Task: estimate the r2SCAN meta-GGA result for La1 O3 Y1 (space group P3m1).
Answer: heat of formation -3.79 eV per atom

Q: What does revPBE give for Nb1 O8 W3 (space group P2/m) (remark: doubtful: it includes the strain energy of another functional's geometry)?
A: The heat of formation is -1.84 eV per atom.

Task: estimate the DFT (PBEsol) result for Sr2HfSnO6 (space group I4/m).
Answer: heat of formation -2.94 eV per atom

Q: What does DFT (PBE) give for Re2 S1 Se3 (space group P-6m2) (remark: doubtful: it includes the strain energy of another functional's geometry)?
A: The heat of formation is -0.11 eV per atom.